Ag1 Cd2 Ga1 Se4 (Cm, no. 8), -1% biaxial strain in the (010) plane
functional: DFT-PBEsol
energy relative to the unstrained cell: 1.273 meV/atom
mean in-plane stress, positive in tension: -0.681 GPa

Co1 Fe5 Ni1 (R3m, no. 160), +4.5% biaxial strain in the (10-10) plane
functional: DFT-PBEsol
remark: doubtful: the cells may be in different spin or electronic states, so their differences needn't come from the stated change
density of states within about 0.2 eV of the Fermi level: 1.232 states/eV per atom
spin polarisation near the Fermi level: -18.51 %
largest spin moment on one atom: 2.294 μB
energy relative to the unstrained cell: 21.96 meV/atom
mean in-plane stress, positive in tension: 2.742 GPa